Q: What does B3LYP-D4/C-PCM with no outer waters give for [RuO$_2$(C$_4$H$_4$O$_6$)(H$_2$O)](aq) (trigonal bipyramidal, triplet, ligand bound by 1 alcohol O and 1 carboxyl O, protonated at alcohol O and carboxyl O; ligand, in any protonation state: L-tartrate)?
A: The bond length from Ru to the ligand's alcohol O is 1.868 Å, the Ru–O(carboxyl) distance is 1.998 Å, the Ru–oxo bond length is 1.711 Å and the Ru–OH2 bond length is 2.118 Å.